DFT results

TaTiN₂ (I4₁/amd), tantalum-site molybdenum, atomically ordered alloy | r2SCAN meta-GGA | QTAIM atomic charge q(Mo) 1.23 e | local magnetic moment on Mo 0.0 μB | Ω_rel 0.8 Å3 | nearest Mo–N separation 2.18 Å | nearest Mo–Ti separation 2.80 Å | nearest Mo–Ta separation 2.81 Å
bare Mo(110), surface Mo atom (bonded to 10 Mo, and to In of the adsorbate; level with the adsorbate-free surface's top heavy atom; one of 3 alike) beside intact adsorbed InMe3, coverage 0.89 per nm² | r²SCAN on r²SCAN+rVV10 geometries (remark: partly dissociated, with a bond stretched by over 18%; at best metastable, as a reacted form is lower) | atoms-in-molecules (AIM) charge on Mo in the ground state -0.02 e | atoms-in-molecules (AIM) charge on Mo with the core vacancy present and its charge counted -0.46 e
ruthenium monoaluminide (Pm3̄m), molybdenum diffusion via vacancies, Al-site substitutional–vacancy pair, vacancy also on the Al site | r2SCAN meta-GGA | QTAIM charge of Mo in the ground-state configuration 0.85 e | Mo magnetic moment in the lowest-energy configuration 0.01 μB | defect relaxation volume in the ground state 1.6 Å3 | shortest Mo-Ru distance in the lowest-energy state 2.54 Å | shortest Mo-Al distance in the lowest-energy state 2.97 Å
interstitial Mo solute atom in hydrogen-containing amorphous silicon nitride (SiN:H, 20% H), q = +4, average of the lowest-energy sites of the cells | r2SCAN meta-GGA (remark: the glass is a bond-switching model; charge or spin leaves the guest in some cells) | electrons lost by Mo according to Bader charge analysis 1.81 e | total spin moment M_tot 2 μB
one molybdenum atom on a free-standing, defect-free hexagonal BN monolayer, at its landing site | r²SCAN+rVV10 | electrons lost by Mo according to Bader charge analysis 0.06 e | Mo magnetic moment (Hirshfeld) 5.71 μB | total spin moment M_tot 6 μB | minimum Mo–N separation 3.03 Å | minimum Mo–B separation 3.34 Å
bare Cu(111) surface, Mo atom (bonded to 5 Cl, and to 3 Cu of the surface) of intact adsorbed MoCl5, coverage 1.14 × 10¹⁴ cm⁻² | r²SCAN on r²SCAN+rVV10 geometries | atoms-in-molecules (AIM) charge on Mo in the ground state 1.51 e | local spin moment m_s(Mo) in the ground state 2.26 μB
2H-moly disulfide, pair made of sulfur-site carbon and sulfur-site nitrogen, 2H polytype, at the measured lattice, charge -1, atom: Mo with 1 C at 2.02 Å, 1 N at 2.04 Å and 4 S at 2.38 to 2.39 Å, 2.0 Å from the defect | r2SCAN meta-GGA | QTAIM atomic charge of Mo in the ground state 1.43 e | Bader charge difference Δq of Mo (defective minus pristine crystal) 0.17 e
extra Mo atom in OSG (SiCOH) with a CH3:Si ratio of 1:3, charge q = +1, average of all cells | r2SCAN meta-GGA (remark: the glass is a bond-switching model) | Bader charge on the molybdenum (Mo) atom before migration 0.88 e | net spin moment at the start of migration 5 μB | d_NN(Mo) in the initial state of migration 2.24 Å | initial-state strain energy of the glass matrix for migration 0.50 eV
OH-terminated α-cristobalite SiO₂(101) bearing 4.9 single Si–OH groups per square nanometer, Mo atom (in C8H19MoN2O; bonded to 2 N and O, and to O of the surface) of the adsorbed product of the step O-Mo(NtBu)2(NMe2)* + H2O → O-Mo(NtBu)2(OH)* + HNMe2 (earlier: Mo(NtBu)2(NMe2)2 binds at O-H and loses NMe2 as HNMe2), coverage 0.61 × 10¹⁴ cm⁻² | r²SCAN on r²SCAN+rVV10 geometries (remark: the product may have lower forms) | atoms-in-molecules (AIM) charge on Mo in the ground state 2.37 e | atoms-in-molecules (AIM) charge on Mo with the core vacancy present and its charge counted 2.07 e | gain in QTAIM electron population of the adsorbate due to the core hole (exaggerates the charge transfer) 0.25